Computed values

crystal  symmetry  functional  energy of mixing from CaSc2O4 and CaIn2O4 in the Cmcm structure [meV/atom]
calcium scandium indium oxide Ca$_2$Sc$_3$InO$_8$  Cm  SevenNet-0 (machine-learned potential)  5.800